Task: estimate the r²SCAN+rVV10 result for a Hf atom (in C9H24HfN3; bonded to 3 N, and to 2 N of the surface) of the adsorbed product of the step N-H* + Hf(NEtMe)4 → N-Hf(NEtMe)3* + HNEtMe on α-cristobalite-type SiO2(101) with a surface NH2 concentration of 4.9 × 10¹⁸ m⁻² (adsorbed at an areal density of 0.61/nm²) (remark: one of several forms of this termination; the surface is metastable, as it has a lower form; the product may have lower forms).
Answer: d_min(Hf–N) 2.04 angstrom, max. Hf-N bond distance 2.08 angstrom, shortest Hf(adsorbate)–N(surface) bond length 2.11 angstrom, longest Hf–N bond length to the surface 2.62 angstrom and perpendicular height above the outermost heavy atom of the adsorbate-free substrate 1.5 angstrom